Calculated properties

CuO [Cccm]
functional: DFT-HSE06
formation energy from the elements: -0.6 eV/atom
experimental value: CuO (monoclinic, C2/c): formation enthalpy -155.2 kJ/mol, or -0.8043 eV/atom (298 K)

LaGa₂P₃ [I4̄m2]
functional: r2SCAN+rVV10
cell volume per atom: 25 Å³ per atom

CoSnF₄ [Pna2₁]
functional: r2SCAN+U+rVV10
max. atomic moment: 2.62 μ_B
magnetisation μ0M: 0.00 T
energy advantage of parallel spin alignment over the best alternative arrangement: -11 meV per magnetic atom

La₂ScAlO₆ [P2₁/c]
functional: DFT-HSE06
calculated lowest direct bandgap: 5.94 eV

MgAuScSiS4 [R-3]
functional: r2SCAN+rVV10
net spin moment: 0.0 μ_B/atom

Fe₁₃Si₂ [P1̄]
functional: DFT-r2SCAN
max. atomic moment: 2.75 μ_B
magnetisation μ0M: 2.19 T
magnitude of the spin polarisation P at the Fermi energy: 30 %
energy advantage of parallel spin alignment over the best alternative arrangement: 55 meV per magnetic atom

GaGe₃N₅ [C2/m]
functional: DFT-r2SCAN
calculated density: 5.00 g/cm3
decomposition energy ΔEd (compound minus competing phases): 82 meV per atom
cohesive energy per atom: 4.46 eV/atom

Mn₂Al₅ [P4/mbm]
functional: DFT-r2SCAN
net spin moment: 0.7 μ_B/atom

V₅PdSb₃ [P6₃/mcm]
functional: DFT-r2SCAN
cell volume per atom: 17 Å³ per atom

ZrFeCo₄Al₂(1 0 2) surface [I4₁/amd]
functional: DFT-r2SCAN
surface energy γ: 2.2 J m⁻²

CuSn₂O₃ [P1̄]
functional: r2SCAN+rVV10
cell volume per atom: 13 Å³ per atom

FeSi-type CoGe
functional: DFT-r2SCAN
calculated density: 9.05 g/cm3
cohesive energy per atom: 4.32 eV/atom
DOS at EF: 0.251 per eV per atom
experimental value: CoGe (Ni3Sn4 type, C2/m): density 8.24 g/cm³ (pycnometric)

Sc2ZrO5 [P21/c]
functional: DFT-r2SCAN
net spin moment: 0.0 μ_B/atom

RuO₃ [Ama2]
functional: r2SCAN+rVV10
calculated density: 4.43 g/cm3
decomposition energy ΔEd (compound minus competing phases): 319 meV per atom
cohesive energy per atom: 4.44 eV/atom

Al₂BiSb [I4̄2d]
functional: r2SCAN+rVV10
formation energy from the elements: -0.1 eV/atom

Fe₄CoNiPd₂Al₈ [I4/mmm]
functional: r2SCAN+rVV10
G-modulus: 94 GPa
Young's modulus (Y): 234 GPa